Calculated properties

Q: What does r²SCAN+U give for nickel niobate (Pbcn) (calculated at 600 K)?
A: The median free path (heat carriers) is 17 nm, the median speed (heat carriers) is 3.2 km/s and the median lifetime (heat carriers) is 4.0 ps.

Q: What does r²SCAN with spin–orbit coupling give for negative charge carriers (e⁻) in Ba<sub>2</sub>SnSbP (P2<sub>1</sub>/m) (remark: The undoped crystal's own electrons and holes change the coefficient by 10 μV/K or more up to 10¹⁸ per cm³ at 300 K, up to 10¹⁹ at 600 K and up to 10²⁰ at 900 K, and the second set's often at heavier doping and lower temperature too. Those values hang on the gap, and on giving electrons and holes the same relaxation time. r2SCAN usually makes a gap too narrow. HSE06 gives these bands a gap of 0.23 eV)?
A: The highest power factor over relaxation time (with a coefficient of at least 100 microvolt per K, 300 K) is 2.9 ×10¹⁰ W/(m K² s), the highest power factor over relaxation time (with a coefficient of at least 100 microvolt per K, 600 K) is 8.6 ×10¹⁰ W/(m K² s) and the highest power factor over relaxation time (with a coefficient of at least 100 microvolt per K, 900 K) is 24 ×10¹⁰ W/(m K² s).